r2SCAN molecular dynamics gives the recoil ejection of Al from the surface of Al(110) without adsorbates (kick along the outward normal to the Al atom, which has 11 Al-Al bonds to the surface and lies 1.28 Å below the highest atom, 0.90 nm² cell at 0 K) (remark: this method missed its lab check on differences between elements' cohesive energies; it passes close to another atom) a threshold recoil energy of 5.26 eV and a ratio of the threshold recoil energy to the frozen-atom removal energy of 1.22.
DFT (r2SCAN) gives an O atom (bonded to 3 In and 1 Zn; 3.41 Å from the defect) at an O vacancy holding one H (charge +1; as H on metal; the missing O was bonded to 2 In and 2 Zn; nearest metals Zn at 2.0 Å, In at 2.3 Å, In at 2.3 Å, Zn at 3.0 Å and Zn at 3.1 Å) in amorphous In-Ga-Zn-O (In:Ga:Zn = 2:1:3) (remark: not checked against measurements; a learned potential made the glass; without the cell's charged background, about 0.2 eV higher per unit of positive charge; with the core hole its sign may differ) an initial-state O 1s binding-energy shift (relative to its element's mean in the defect-free film) of 0.08 eV and an initial-state O 1s binding-energy shift (relative to the same atom without the defect) of 0.14 eV.
PBEsol on HSE06 geometries predicts that a Ta–Mg defect pair (TaHf–MgHf) in ordered Hf$_{0.5}$Zr$_{0.5}$O$_2$ (Pc) (polar orthorhombic phase, Hf and Zr in alternate (001) planes, charge -2, spin 1/2, about C1 symmetry, nucleus: Mg with 6 O at 2.07 to 2.30 Å, part of the defect, 3.59 Å from the atom with the most spin) (remark: the isotropic part lacks core polarization) has an isotropic ²⁵Mg hyperfine coupling a of -0.02 MHz and an axial ²⁵Mg hyperfine coupling b (A∥ = a + 2b) of -0.08 MHz.
HSE06 ΔSCF on r2SCAN+rVV10 geometries predicts that a surface Hf atom (bonded to 6 O, and to N of the adsorbate; 1.9 Å below the adsorbate-free surface's top heavy atom) beside the adsorbed product of the step O-H* + SiH2(NEt2)2 → O-SiH2(NEt2)* + HNEt2 on hydroxylated monoclinic HfO2(-111), with 2.3 terminal OH, 2.3 bridging OH and 2.3 H2O per nm² (coverage 0.76 per nm²) (remark: its lab check passed, but had no case like this; its calibration, in a metal, may not carry over; the product may have lower forms; less sure for a transition metal in a compound) has a core-level Hf 4f7/2 binding energy (from the vacuum level of the adsorbate-free surface, calibrated to one measured line) of 21.22 eV.
optB88-vdW//rev-vdW-DF2 predicts that IrF$_6$* → IrF$_5$* + F* on Ir(211) precovered with 11.0 F/nm² (1.09 nm² cell) (remark: the same calculation in rev-vdW-DF2 missed its lab check on clean surfaces' barriers; the barrier may be too high, as the path starts above the reactants' lowest state; the layer rearranges into a higher form than its reference, and a lower one may exist; a lower path, on which other bonds change too, may exist) has an energy of the transition state relative to the gas-phase reactant of 0.26 eV.
optB88-vdW//rev-vdW-DF2 predicts that the reaction Cu(acac)2(g) + N2H4(g) → Cu(s) + 4/3 Hacac(g) + 2/3 CH3CCH(g) + 2/3 CH2CO(g) + NHNH(g) + 2/3 H2O(g) (Hacac: acetylacetone (enol), acac: acetylacetonate) (remark: this method missed its lab check, putting depositions too far uphill) has an electronic reaction energy of 2.44 eV, a reaction free energy with each gas at 1 bar (200 °C) of 0.31 eV, a reaction free energy with each gas at 1 bar (300 °C) of -0.08 eV and a reaction free energy with each gas at 1 bar (400 °C) of -0.46 eV.
TASK gives O vacancy decorated with 2 H atoms near the (001) interface of monoclinic HfO$_2$ on amorphous SiO$_2$ (2.5 Å into the monoclinic HfO2 from interface 1) (remark: one site in one model; shallow levels aren't counted; the passivant doesn't stay bonded at the defect; its depth differs with its charge) a stable charge with the Fermi level at the VBM of monoclinic HfO2 of 4 e and a stable charge with the Fermi level at the CBM of monoclinic HfO2 of -2 e.
DFT (r2SCAN) predicts that Ir diffusing by the vacancy mechanism in TaSi$_2$ (P6$_2$22) (on Ta's site, paired with a vacancy of Ta) (remark: this method missed its lab check; an upper bound; a lower path may be missing) has an activation energy of diffusion at a fixed vacancy concentration of 5.57 eV.
r2SCAN+rVV10 gives the reaction N-H* + AlMe3 → N-AlMe2* + CH4 (first ligand exchange) on TiN(111) surface with every next-layer N site occupied by NH (0.93 nm² cell) a H-C distance at the transition state (a bond that the reaction forms) of 1.51 Å, a Al-N distance at the transition state (a bond that the reaction forms) of 1.95 Å, a N-H distance at the transition state (a bond that the reaction breaks) of 1.30 Å, a Al-C distance at the transition state (a bond that the reaction breaks) of 2.17 Å and a lower bound on the transition state's imaginary frequency of 1330 cm-1.
rev-vdW-DF2 on r2SCAN+rVV10 geometries gives one N2 molecule in GeSe$_2$ with an amorphous structure (at one cell's lowest site, centred 3.5 Å from the nearest atom of the undisturbed glass, closest contact N to Se 3.53 Å) (remark: not checked against measurements; a learned potential made the glass) a solution energy (from the free gas, negative if bound) of -0.24 eV.
DD-r2SCAN predicts that a vacancy–B defect pair (VSi–BSi) in zincblende Si$_{0.5}$Ge$_{0.5}$ (an ordered alloy, net spin 1 μB at charge 0 and 2 μB at charge -1) (remark: the spin is unsure; such values missed their lab check) has an emission width at 0 K (electron capture at charge 0) of 0.09 eV and an emission width at 0 K (hole capture at charge -1) of 0.05 eV.
HSE06 on r2SCAN geometries predicts that ZrO$_2$ (Pca2$_1$) (polar orthorhombic structure, axes b < c < a, in tension along [100], other stresses relaxed) (remark: on a coarse k-mesh that may miss the band edges) has a band gap (at r2SCAN's highest stress) of 5.72 eV.
PBEsol ΔSCF on r2SCAN+rVV10 geometries gives a Ga atom (in C2H7GaNO; bonded to O and N, and to 2 O of the surface) of the adsorbed product of the step O-Ga(NMe2)2* + H2O → O-Ga(NMe2)(OH)* + HNMe2 (earlier: Ga(NMe2)3 monomer binds at O-H and loses NMe2 as HNMe2) on amorphous InGaZnO$_4$ surface at a coverage of 6.9 OH per nm² (coverage 0.86 per nm²) (remark: its lab check passed, but had no case like this; one small patch, and a learned potential made the glass; the surface is metastable, as it has a lower form; the product may have lower forms) a core-level Ga 2p3/2 binding-energy shift (relative to the substrate's own line) of 0.71 eV.
PW6B95-D3(BJ)//ωB97X-D3(BJ) predicts that the product-side complex of the gas-phase protolysis V(N(CH$_3$)$_2$)4 + HCOOH = V(N(CH$_3$)$_2$)3(HCOO) + HN(CH$_3$)$_2$ (doublet) (remark: not checked against measurements) has an enthalpy at 298 K relative to the separated reactants of -104.4 kJ/mol.
rev-vdW-DF2 predicts that N2O adsorbed on Ru(0001) precovered with 1.3 cod per nm² (1.59 nm² cell, cod: 1,5-cyclooctadiene) has a net Bader charge on the adsorbate of -1.27 e, a work function change on adsorption of 0.18 eV and a highest harmonic wavenumber of the adsorbate of 850 cm-1.
DFT (r2SCAN) predicts that As substituting for Si at the C-core vacancy-type Frank partial dislocation in SiC (P6$_3$mc) (4H polytype, Burgers vector 1/4[0001], line along ⟨11-20⟩, fault plane (0001), lowest core structure found, one defect per 12.3 Å of line) (remark: not checked against measurements) has a transition level above the bulk valence band (+1/0, at the core) of 1.38 eV.
RPBE//rev-vdW-DF2 predicts that the reaction CH2NH* → CH2* + NH* on Co/Si-terminated CoSi2(110) (remark: not checked against measurements) has a reaction energy (each species adsorbed separately) of -0.63 eV.
r2SCAN+rVV10 gives a 3-atom Zn nanocluster on the Si(100)-(2×1) surface whose dimer atoms are each terminated by one H (lowest flat-lying form) a shortest Zn-Zn distance within the cluster of 2.59 Å, a shortest distance to a surface H atom of 2.67 Å, a net Bader charge on the cluster of 0.35 e, a net Hirshfeld spin moment on the cluster of 0.0 μB and an adhesion energy against the free cluster frozen in this shape (positive if bound) of 1.22 eV.
hybrid DFT (HSE06) predicts that substitutional Zn on the Ti site (ZnTi) in antiferrodistortive SrTiO$_3$ (charge -1, spin 1/2, about C1 symmetry, nucleus: O with 1 Ti at 1.82 Å, 1 Zn at 2.05 Å and 4 Sr at 2.68 to 2.84 Å, 2.93 Å from the atom with the most spin, mean of 2 alike) (remark: this charge is never the stable one; some of the distortion may be the host's own) has an isotropic ¹⁷O hyperfine coupling a of -2.83 MHz, an axial ¹⁷O hyperfine coupling b (A∥ = a + 2b) of -1.87 MHz, a quadrupole coupling eQVzz/h of ¹⁷O of -1.11 MHz, a field-gradient asymmetry η of 0.16, a net spin on the atom (in its Voronoi cell) of 0.009 electrons and a net p spin on the atom (in its PAW sphere) of 0.009 electrons.
DFT (r2SCAN) predicts that a Zn atom (neighbours O at 1.90, 1.99, 2.03 and 2.06 Å; nearest metal Zn at 2.68 Å; 2.35 Å from the defect) at interstitial H (charge +1; as a hydroxyl; nearest metals Zn at 2.3 Å, Zn at 2.4 Å, In at 2.5 Å, In at 2.7 Å and Zn at 2.9 Å) in amorphous In-Zn oxide (In:Zn = 1:5) (remark: not checked against measurements; a learned potential made the glass; without the cell's charged background, about 0.2 eV higher per unit of positive charge; with the core hole its sign may differ) has an initial-state Zn 1s binding-energy shift (relative to its element's mean in the defect-free film) of 0.30 eV and an initial-state Zn 1s binding-energy shift (relative to the same atom without the defect) of 0.32 eV.
DFT (r2SCAN) predicts that an O atom (bonded to 2 In and 1 Zn; 3.45 Å from the defect) at an O vacancy (charge 0; the missing O was bonded to 2 In and 2 Zn; nearest metals Zn at 1.6 Å, Zn at 1.8 Å, In at 1.8 Å, In at 2.5 Å and Zn at 3.7 Å) in amorphous In-Ga-Zn-O (In:Ga:Zn = 3:1:1) (remark: not checked against measurements; a learned potential made the glass; with the core hole its sign may differ) has an initial-state O 1s binding-energy shift (relative to its element's mean in the defect-free film) of -0.17 eV and an initial-state O 1s binding-energy shift (relative to the same atom without the defect) of -0.05 eV.
harmonic transition-state theory on optB88-vdW//rev-vdW-DF2 predicts that the reaction Ni(Me-amd)2* → Ni(Me-amd)* + Me-amd* on Ni/Si-terminated NiSi(111) precovered with 5.2 Cl per nm² (1.54 nm² cell, Me-amd: N,N'-dimethylacetamidinate) (remark: the same calculation in rev-vdW-DF2 missed its lab check on clean surfaces' barriers; the saddle has no imaginary mode on a rigid slab; the surface itself rearranges; the layer rearranges into a higher form than its reference, and a lower one may exist; the search may have missed a lower arrangement of the layer; may be too fast, as any rise to the separated fragments isn't counted) has a log10 of the reaction probability per collision from the gas (300 °C, if the layer doesn't block it) of 0.0.
DFT (PBEsol) gives Ni_Mo at a ⟨100⟩-type edge dislocation in Mo (Im-3m) (Burgers vector ⟨100⟩, line along ⟨011⟩, glide plane (011), one defect per 8.9 Å of line) a distance from Ni to its nearest atom (in the bulk) of 2.71 Å and a Löwdin charge of Ni (in the bulk) of 0.43 e.
r2SCAN+rVV10 gives the etch step (*Ge)(*GeH)GeBr2 → the surface without it + GeBr2(g) (GeBr2 leaving; once the site has reacted with 1 HBr) on Ge(110) with a monolayer of H (one on each outermost Ge atom) (1.36 nm² cell) a change in the cell's outward dipole (after the step, with any gaseous product gone, from the surface before the step) of 0.33 e Å.